Q: What does r2SCAN give for BIO3PbZn (P3, no. 143)?
A: The energy of formation is -1.76 eV/atom.

Task: estimate the r2SCAN result for AlBeCoLi (P4mm, no. 99).
Answer: energy of formation -0.18 eV/atom